Calculated properties

## CdPb4S5 [I4/m]
PBEsol results
reciprocal of the direction-averaged inverse hole effective mass: 0.317 m0
VRH shear modulus G: 27.99 GPa
modulus of elasticity (Hill average): 72.71 GPa
c11: 119.5 GPa
c12: 43.35 GPa

## WMo4S10 [Cm]
r2SCAN results
reciprocal of the direction-averaged inverse hole effective mass: 0.703 m0

## MnLiCl3 [R-3]
LDA results
remark: doubtful
reciprocal of the direction-averaged inverse hole effective mass: 2.136 m0

## Ge4SSe3 [Cmc21], 2D form, 1 layer
LDA results
reciprocal of the direction-averaged inverse hole effective mass: 0.243 m0

## AgHg2AlS4 [I-42m]
vdW-DF3-opt1 results
remark: doubtful
reciprocal of the direction-averaged inverse hole effective mass: 1.074 m0

## BiK2SbS2Se2 [Cm]
r2SCAN results
reciprocal of the direction-averaged inverse hole effective mass: 1.296 m0

## MoZnO4 [C2/c]
r2SCAN results
reciprocal of the direction-averaged inverse hole effective mass: 1.440 m0

## GaAlSbAs [Cmmm]
mTASK results
reciprocal of the direction-averaged inverse hole effective mass: 0.246 m0

## Be6NiO8 [Fm-3m]
r2SCAN results
reciprocal of the direction-averaged inverse hole effective mass: 1.110 m0
VRH shear modulus G: 135.1 GPa
modulus of elasticity (Hill average): 338.1 GPa
c11: 303.9 GPa
c12: 187.2 GPa
c44: 234.4 GPa

## PbCdSn2Se2S2 [C2/m]
PBEsol results
remark: doubtful: the gap is so narrow that the bands may be inverted
reciprocal of the direction-averaged inverse hole effective mass: 0.230 m0

## TiPbO3 [P21/m]
PBEsol results
reciprocal of the direction-averaged inverse hole effective mass: 1.112 m0

## Zr6N6TeS2 [P-31m]
r2SCAN results
reciprocal of the direction-averaged inverse hole effective mass: 0.461 m0
E_mix (ref. Zr2N2Te and Zr2N2S, both P-3m1): 41.97 meV atom⁻¹

## KRbN6 [I422]
HSEsol results
reciprocal of the direction-averaged inverse hole effective mass: 1.564 m0
max. Γ phonon freq. (computed cell): 2252 cm^-1
E_mix (ref. KN3 and RbN3, both I4/mcm): 4.197 meV atom⁻¹

## TiHf3S3Se5 [Pm], 2D form, 2 layers
rVV10 results
remark: doubtful: the gap is so narrow that the bands may be inverted
reciprocal of the direction-averaged inverse hole effective mass: 0.168 m0

## SnPbZn2K4 [Amm2]
EV93 results
reciprocal of the direction-averaged inverse hole effective mass: 0.854 m0

## Na3Bi3ZrS8 [R-3m]
PBEsol results
reciprocal of the direction-averaged inverse hole effective mass: 0.471 m0

## Al2GaAsSb2 [I-4m2]
r2SCAN+D3(BJ)-ATM results
reciprocal of the direction-averaged inverse hole effective mass: 0.169 m0

## USb2O6 [C2/m]
LDA results
reciprocal of the direction-averaged inverse hole effective mass: 0.954 m0

## Sn2Ca4S3O5 [Pm]
GAM results
remark: doubtful
reciprocal of the direction-averaged inverse hole effective mass: 0.932 m0

## Al2Cs2P2S [C2/m]
r2SCAN results
reciprocal of the direction-averaged inverse hole effective mass: 0.673 m0

## PtCaO3 [P6322]
LDA results
remark: doubtful
reciprocal of the direction-averaged inverse hole effective mass: 2.155 m0

## In7AlSe8 [Cm]
rev-vdW-DF2 results
reciprocal of the direction-averaged inverse hole effective mass: 0.131 m0
E_mix (ref. InSe and AlSe, both P63/mmc): 3.262 meV atom⁻¹

## Al4Cu2AsPSe4 [C222]
optB88-vdW results
reciprocal of the direction-averaged inverse hole effective mass: 0.401 m0

## SrB2C2 [I4/mcm]
r2SCAN+rVV10 results
reciprocal of the direction-averaged inverse hole effective mass: 0.521 m0